Computed values

intermetallic OsAl (Pm3̄m), molybdenum substitutional on aluminum by optB86b-vdW on r2SCAN geometries (remark: not checked against measurements) => solution energy (against bulk Mo and bulk Al) 0.50 eV
AlHF₂ + H₂ → AlH₂F + HF (gas-phase protonolysis) by collision-limit rate theory on CCSD(T)//ωB97X-D3(BJ) (remark: the same calculation in ωB97M-V missed its lab check on rates; no saddle was found, and the real rate may be far lower) => log10 of an upper bound on the rate constant in cm³ molecule⁻¹ s⁻¹ (100 °C, high-pressure limit) -32.9, log10 of an upper bound on the rate constant in cm³ molecule⁻¹ s⁻¹ (200 °C, high-pressure limit) -27.6, log10 of an upper bound on the rate constant in cm³ molecule⁻¹ s⁻¹ (300 °C, high-pressure limit) -24.2, log10 of an upper bound on the rate constant in cm³ molecule⁻¹ s⁻¹ (400 °C, high-pressure limit) -21.8
bixbyite In2O3 (Ia-3), Mg on In's site next to Zn on In's site, charge -1, spin 1/2, on the In site with 6 O at a mean 2.18 Å and the In site with 6 O at a mean 2.19 Å, about C1 symmetry, nucleus: Mg with 6 O at 2.10 to 2.18 Å, part of the defect, 2.18 Å from the atom with the most spin by DD-PBE0 on HSE06 geometries (remark: this charge is never the stable one; the isotropic part lacks core polarization) => isotropic ²⁵Mg hyperfine coupling a 2.02 MHz, axial ²⁵Mg hyperfine coupling b (A∥ = a + 2b) -0.25 MHz
α-aluminum(III) oxide (R3̄c), complex of a gallium substitutional on aluminum and a native oxygen interstitial, charge +1, spin 1/2, about C1 symmetry, nucleus: Ga with 5 O at 1.82 to 2.07 Å, part of the defect, 2.5 Å from the atom with the most spin by DFT-HSE06 (remark: the isotropic part lacks core polarization) => isotropic ⁶⁹Ga hyperfine coupling a -11.0 MHz, axial ⁶⁹Ga hyperfine coupling b (A∥ = a + 2b) -0.74 MHz